Computed values

crystal, theory, Hirshfeld charge of Rh in the first product [e], d(O–H) of the new bond in the second product [Å], MBO(O–H) for the new bond in the second product, Hirshfeld charge on O in the second product [e]
gas-phase abstraction Rh(EtCp)(CO)2 + O → Rh(cyclo[C(CHCH3)CHCHCHCH])(CO)2 + OH, ωB97X-D3(BJ), 0.21, 0.98, 0.99, -0.17